Calculated properties

amorphous SiO2 with 4.1 OH per nm², reaction C6H4N3* + H2O → benzotriazole + OH* at a full inhibitor layer of benzotriazole (bound by benzotriazole + OH* → C6H4N3* + H2O; 2.1 per nm²), 1.45 nm² cell by r²SCAN+rVV10 (remark: one patch of a glass that a learned potential made; the slab has a lower form) -> length of the new O-Si bond in the product 1.60 Å
a-Si3N4 with 4.3 NH2/nm² and 4.3 NH/nm², reaction butanal → C4H8O* (in which the surface's Si-N bond parts), slab cell with a surface area of 1.16 nm² by r²SCAN+rVV10 (remark: its edge-sharing tetrahedra may be unusually reactive; one patch of a glass that a learned potential made; the slab has a lower form) -> length of the new O-Si bond in the product 1.67 Å, length of the new C-N bond in the product 1.43 Å